Calculations on the (10$\bar{1}$3) surface plane of InCu$_{4}$Mn in No. 186 with r2SCAN meta-GGA yield a surface energy of 1.51 J/m2.
Calculations on K2NiF4-type FeSr$_{2}$O$_{4}$ with r²SCAN+U yield a density of 5.30 g/cm³, an energy above competing phases of -21 meV/atom and a states at Fermi level of 0.09 per eV per atom.
With r2SCAN meta-GGA, we obtain for the (110) surface of Be15GaSn16P32 in P-4 a surface energy of 0.93 J/m2.
Calculations on Zn3N2 in Ia-3 with a fit to the RPA's screening (on r²SCAN's bands) yield an inverse range of the screening of 1.36 Å⁻¹.
With RPBE, we obtain for the (110) surface plane of alpha-Fe an adsorption energy of C by RPBE of 1.30 eV, an adsorption energy of O by RPBE of -0.75 eV and an adsorption energy of C less that of O by RPBE of 2.047 eV.
With r2SCAN meta-GGA, we obtain for MoScO$_{4}$ in No. 60 a density of 4.94 g/cm³, an energy above competing phases of 51 meV/atom and a cohesive energy of 6.31 eV/atom.
Calculations on Zn$_{2}$Na$_{2}$Se$_{3}$ in No. 15 with a fit to the RPA's screening (on r²SCAN's bands) yield an inverse range of the screening of 1.15 Å⁻¹.
With HSEsol, we obtain for Be$_{16}$Hg$_{15}$CaTe$_{32}$ in No. 82 an energy of formation of -0.40 eV/atom.
With r²SCAN+U+rVV10, we obtain for rutile TiO2 in P42/mnm a density of 4.26 g/cm³. As measured, it has a density of 4.23 g/cm³ (rutile, from specific gravity).
With r²SCAN+U ΔSCF, scaled to measurement, we obtain for Gd2OSeF2 in P63/m an estimated energy of Ce³⁺'s lowest 4f-5d absorption of 2.47 eV.
With r2SCAN meta-GGA, we obtain for the (11$\bar{1}$) surface plane of Sn$_{8}$Mg$_{16}$Ge$_{8}$P$_{31}$N in No. 1 a surface energy of 0.80 J/m2.
Calculations on interstitial Be in Al7BN8 in Cm with the study of a defect (r²SCAN, against HSE06's band edges) yield a defect's formation energy in mid-gap, under the growth that favours it of 1.33 eV and an interstitial's formation energy in mid-gap, from its element of 1.09 eV.
With r2SCAN meta-GGA, we obtain for CuPrGe in No. 194 (remark: 4f moments left out) a net moment of 0.00 μB/atom.
With the study of a defect (r²SCAN, against HSE06's band edges), we obtain for a Li interstitial (Li$_{i}$) in Ge a defect's formation energy in mid-gap, under the growth that favours it of 0.68 eV and an interstitial's formation energy in mid-gap, from its element of 0.07 eV.
With r2SCAN meta-GGA, we obtain for La2O2Te in I4/mmm a density of 6.47 g/cm³, an energy above competing phases of -219 meV/atom and a cohesive energy of 6.46 eV/atom.
Calculations on the (131) surface plane of CoFe$_{2}$ in No. 63 with r2SCAN meta-GGA yield a surface energy of 2.67 J/m2.
Calculations on the (331) surface of TiMoTc2 in Fm-3m with r²SCAN+rVV10 yield a surface energy of 3.57 J/m2.
Calculations on Cd4ZnS5 in R3m with the study of doping limits (r²SCAN+rVV10, against HSE06's band edges) yield a n-type doping limit below the conduction-band bottom of -0.48 eV and a p-type doping limit above the valence-band top of -0.06 eV.
With r2SCAN meta-GGA, we obtain for AlFeTm in No. 38 (remark: 4f moments left out) a largest atomic moment of 2.75 μB, a magnetisation of 0.16 T, a size of the spin polarisation at Fermi level of 13 % and a lead of parallel spins over the best other order of -9 meV per magnetic atom. Experiment gives AlFeTm (MgZn2 type, P63/mmc) a saturation moment per atom of 0.977 μB.
Calculations on AlCuMgLi in No. 216 with DFT (PBEsol) yield an energy of formation of -0.19 eV/atom.
With r2SCAN meta-GGA, we obtain for SnCu$_{2}$La$_{2}$ in No. 127 a density of 7.30 g/cm³, an energy above competing phases of 69 meV/atom, a cohesive energy of 4.24 eV/atom and a states at Fermi level of 0.55 per eV per atom.
With r²SCAN+rVV10, we obtain for Cs$_{2}$NiN$_{4}$O$_{12}$ in No. 2 a density of 3.34 g/cm³, an energy above competing phases of -4 meV/atom and a cohesive energy of 4.01 eV/atom.
With r2SCAN meta-GGA, we obtain for Co$_{8}$Mn in No. 139 a spin polarisation of the current, negative for the minority spin of 71 %, a lowest plasma frequency of any direction of 6.11 eV, a highest plasma frequency of any direction of 6.15 eV, a resistivity times mean free path of 9.2 10⁻¹⁶ Ω m², a resistivity times mean free path, along the best axis of 7.1 10⁻¹⁶ Ω m² and a resistivity times mean free path, along the worst axis of 10.8 10⁻¹⁶ Ω m².
With r²SCAN+rVV10, we obtain for the (100) surface of Au3Sb(NO2)4(NO3)16 in P-1 a surface energy of 0.21 J/m2.